Calculations on the gas-phase reaction AlHF2 → AlHF + F with a collision-limit estimate on ωB97M-V//PBE0-D3(BJ) (remark: not checked against measurements) yield an upper bound on log10(k∞/s⁻¹) at 200 °C of -55.5, an upper bound on log10(k∞/s⁻¹) at 300 °C of -42.8 and an upper bound on log10(k∞/s⁻¹) at 400 °C of -33.9.

Calculations on the protonolysis reaction SiCl(CH₃)₃(g) + CH₃OH(g) → Si(CH₃)₃(OCH₃)(g) + HCl(g) with transition-state theory with Eckart tunneling on PBE0-D3(BJ)//ωB97X-D3(BJ) (remark: the same calculation in ωB97M-V missed its lab check on rates) yield a log10 k at 100 °C (high-pressure limit, k in cm³ molecule⁻¹ s⁻¹) of -28.1, a log10 k at 200 °C (high-pressure limit, k in cm³ molecule⁻¹ s⁻¹) of -25.2, a log10 k at 300 °C (high-pressure limit, k in cm³ molecule⁻¹ s⁻¹) of -23.3 and a log10 k at 400 °C (high-pressure limit, k in cm³ molecule⁻¹ s⁻¹) of -22.0.